Computed values

4H-Ge in P63/mmc, -0.8% uniaxial strain along [11-20] | QSGW (remark: doubtful) | calculated Eg (direct) 0.868 eV
zinc-blende SnGe, (001) in-plane biaxial strain of +4.5% | hybrid DFT (HSE06) (remark: doubtful) | calculated Eg (direct) 0.549 eV
dimagnesium silicate (Mg2SiO4) in Cmc21, No. 36, +2.4% biaxial strain parallel to (001), zero out-of-plane strain | hybrid DFT (HSE06) | calculated Eg (direct) 6.215 eV [observed: unstrained Mg2SiO4 (forsterite, Pnma): optical gap 7.5 eV (single crystal, onset of absorption, possibly excitonic, band gap may be higher, optical transmission)]
Ga2Se2S in Cm, No. 8, (100) in-plane biaxial strain of -3% | rVV10 | calculated Eg (direct) 0.603 eV